DFT results

## β-Si3N4(10-10) (clean surface), etch step HCl(g) → Cl (on 1 Si) + H (on 1 N) (HCl splitting its H-Cl bond, starting over Si and N), in-plane cell area of 1.32 nm²
r2SCAN+rVV10 results
change in outward dipole moment per cell from the initial surface to the adsorbed products: 0.03 e Å

## α-cristobalite SiO2(101) slab terminated by 4.9 single Si–OH groups per nm² of surface, etch step (*O)3Ge(OH) + HCl(g) → (*O)3GeCl + H2O(g) (HCl replacing OH; Ge in place of the reacting Si atom), in-plane cell area of 1.63 nm²
r2SCAN+rVV10 results
change in outward dipole moment per cell after the reaction step and removal of any gaseous product, relative to the surface before the step: 0.12 e Å

## (111) surface of silicon with every outermost atom terminated by a single hydrogen atom, etch step (*Si)SiH2F + H2O(g) → *SiH + SiH2F(OH)(g) (H2O breaking the last Si-Si back bond), in-plane cell area of 1.15 nm²
r2SCAN+rVV10 results
change in outward dipole moment per cell from the initial surface to the transition state: 0.29 e Å
transition-state Hirshfeld charge of the reacting oxygen atom: -0.14 e
transition-state Hirshfeld charge of the reacting hydrogen atom: 0.09 e
change in outward dipole moment per cell after the reaction step and removal of any gaseous product, relative to the surface before the step: 0.07 e Å

## clean GaN(10-10) surface, etch step CF4(g) → CF3 (on 1 Ga and 1 N) + F (on 1 Ga) (CF4 breaking its C-F bond), in-plane cell area of 0.99 nm²
r2SCAN+rVV10 results
change in outward dipole moment per cell from the initial surface to the adsorbed products: -0.40 e Å

## (111) surface of germanium with every outermost atom terminated by a single chlorine atom, etch step (*Ge)3GeCl + MeOH(g) → (*Ge)3Ge(OCH3) + HCl(g) (MeOH replacing Cl), in-plane cell area of 1.25 nm²
r2SCAN+rVV10 results
change in outward dipole moment per cell from the initial surface to the transition state: 0.27 e Å
transition-state Hirshfeld charge of the reacting germanium atom: 0.17 e
transition-state Hirshfeld charge of the reacting chlorine atom: -0.21 e
transition-state Hirshfeld charge of the reacting oxygen atom: -0.12 e
transition-state Hirshfeld charge of the reacting hydrogen atom: 0.10 e
change in outward dipole moment per cell after the reaction step and removal of any gaseous product, relative to the surface before the step: 0.17 e Å

## H:Si(001)-2×1, reaction GeCl2(g) + H* → GeHCl2* (insertion in a surface bond) at a surface Ge atom next to Ge, simulation cell of area 2.36 nm²
r2SCAN+rVV10 results
change in outward dipole moment per cell from the initial surface to the transition state: -0.46 e Å
transition-state Hirshfeld charge of the reacting hydrogen atom: -0.09 e
change in the cell's outward dipole (with the products adsorbed, from the surface before the step): -0.41 e Å